Simulation summary

monoclinic Sc-Pd-Au compound ScPdAu4 in C2/m, #12 by r²SCAN+D3(BJ)-ATM → mean atomic volume 17.1 Å³ per atom
hexagonal NiPdSi (nickel palladium silicide) in P-62m, #189 by HSE → mean atomic volume 12.6 Å³ per atom
rhombohedral SrGeF6 (strontium hexafluorogermanate) in R-3m, #166 by optB88-vdW → mean atomic volume 12.7 Å³ per atom
tetragonal Co-Cu-Al compound CoCu2Al2 in I4/mmm, #139 by GGA-PBEsol → mean atomic volume 12.8 Å³ per atom
MgCd4S3Se2 in Cm by HSE → mean atomic volume 26.3 Å³ per atom
tetragonal Sn2SiGeO8 in I-4m2, #119 by rigid-ion Morse (force field) → mean atomic volume 11.2 Å³ per atom
orthorhombic Ba-Sr-Ni-Zn compound BaSrNi4Zn6 in Amm2, #38 by SevenNet-l3i5 (machine-learned potential) → mean atomic volume 17.9 Å³ per atom
AgRh3Pt5 in Fmm2 by GGA-PBEsol → mean atomic volume 14.7 Å³ per atom
tetragonal La2Y4Sn3N2 (lanthanum yttrium tin nitride) in I-4m2, #119 by r²SCAN → mean atomic volume 26.7 Å³ per atom
monoclinic Cs-Rb-Sn-Bi compound Cs3RbSn4Bi4 in Cm, #8 by PET-OMat-S+D3(BJ) (machine-learned potential) → mean atomic volume 42.5 Å³ per atom
tetragonal Sc4AlInSi4 (scandium aluminum indium silicide) in P4/m, #83 by r²SCAN → mean atomic volume 18.0 Å³ per atom
hexagonal Y3Pd2Ga3Ge (yttrium palladium gallium germanide) in P-62m, #189 by GGA-PBEsol → mean atomic volume 19.5 Å³ per atom
cubic MnRuRhSi (manganese ruthenium rhodium silicide) in F-43m, #216 by PET-OMat-S (machine-learned potential) → mean atomic volume 13.1 Å³ per atom
tetragonal Ca-Mg-Y compound Ca2Mg5Y in I4/mmm, #139 by PET-OMAD-S (machine-learned potential) → mean atomic volume 26.9 Å³ per atom
HfZrPt2 in P4mm by LDA → mean atomic volume 18.0 Å³ per atom
In2GaP2Sb in Imm2 by PET-OMat-S (machine-learned potential) → mean atomic volume 27.4 Å³ per atom